First-principles data

With optB88-vdW//rev-vdW-DF2, we obtain for CH3OH adsorbed on Rh(211) precovered with 1.7 (Cp) per nm² (1.78 nm² cell) (remark: the same calculation in rev-vdW-DF2 missed its lab check on clean surfaces; the search may have missed a lower arrangement of the layer; the clean surface's cell may differ in width) an adsorption energy difference from the bare surface (positive if weaker) of 0.09 eV.

Calculations on the reaction O-SiH2(NEt2)* + N2H4 → O-SiH2(NHNH2)* + HNEt2 (co-reactant's ligand exchange; following O-H* + SiH2(NEt2)2 → O-SiH2(NEt2)* + HNEt2; the grafted Si is bonded to one O of the surface) on OH-terminated α-cristobalite SiO2(101) with 4.9 OH nm⁻² as single silanols (computational cell spanning 1.63 nm^2) with transition-state theory on rev-vdW-DF2//r²SCAN+rVV10 (remark: r2SCAN+rVV10 missed its lab check on barriers; a higher saddle may lie on the way; the products lie above the transition state) yield a log10 of the first-order rate constant in s⁻¹ for barrier crossing from the adsorbed state at 300 °C of 5.2 and a log10 of the first-order rate constant in s⁻¹ for barrier crossing from the adsorbed state at 400 °C of 6.1.

Calculations on a shorted parallel-plate capacitor made of (0001)-oriented WZ Al0.67Sc0.33N and (111)-oriented, titanium-terminated TiN electrodes (8 cation planes thick, ordered alloy with zigzag chains of the rarer cation, rock-salt TiN strained to fit the film, single domain, with 1/3 F added for each outermost cation at its top interface, polarized toward the top interface) with r²SCAN+rVV10 (remark: not checked against measurements; the electrode is strained by up to 5.6%) yield an out-of-plane electric field in the film (negative when opposite to the polarization) of 4.0 MV/cm.

With HSE06 + transition-state theory with a kT/h prefactor, we obtain for an O vacancy near the interface of monoclinic HfO2(001) on amorphous SiO2 (6.0 Å into the amorphous SiO2 from interface 1, total charge 0, reaction: Si-Si + NH3 → Si-NH2 + H-Si) (remark: one path at one site in one model; not checked against measurements) a log₁₀ of the forward reaction rate (s⁻¹) including zero-point energy at 125 °C of -10.2, a log₁₀ of the forward reaction rate (s⁻¹) including zero-point energy at 400 °C of -0.5, a log10 of the ZPE-corrected reverse rate constant in s⁻¹ at 125 °C of -13.9 and a log10 of the ZPE-corrected reverse rate constant in s⁻¹ at 400 °C of -2.7.

Calculations on a surface Zr atom (bonded to 7 O, and to F of the adsorbate; 1.7 Å below the adsorbate-free surface's top heavy atom) beside intact adsorbed BF3 on monoclinic ZrO2(-111) hydroxylated to 4.5 bridged OH groups/nm² (coverage = 0.75/nm2) with r²SCAN ΔSCF on r²SCAN+rVV10 geometries (remark: its lab check passed, but had no case like this; a bond of the surface opens; less sure for a transition metal in a compound) yield a Zr 3d5/2 core-level shift with respect to the substrate line of 0.33 eV, an initial-state contribution to the Zr 3d5/2 core-level shift relative to the substrate peak of 0.20 eV and a final-state component of the Zr 3d5/2 CLS (referenced to the substrate line) of 0.13 eV.

With rev-vdW-DF2, we obtain for BDMADMS on bare Pd(111) (molecularly adsorbed at 0.95 per nm²) a shortest adsorbate–surface N–Pd distance of 2.31 angstrom.

Calculations on the gas-phase dissociative ionization e⁻ + B(NMe2)2 → B(NMe2) + NMe2⁺ (rearranged) + 2 e⁻ with CCSD(T)//ωB97X-D3(BJ) (remark: not checked against measurements) yield a thermochemical reaction threshold ΔE(0 K) of 8.95 eV.

With G0W0@ωB97X-D3(BJ)//ωB97X-D3(BJ), we obtain for gaseous Ti(OMe)4(AsH3) (name: (arsine)tetramethoxotitanium) (remark: not checked against measurements) an E_B of occupied level 13 (numbered from the HOMO, degenerate levels grouped) of 29.9 eV.